Crystal; Symmetry; Method; Density [g/cm³]; Energy above competing phases [meV/atom]; Cohesive energy [eV/atom]
Pt₅Hf₄SnS₂₀; P2/m; r2SCAN+rVV10; 6.56; 7; 5.07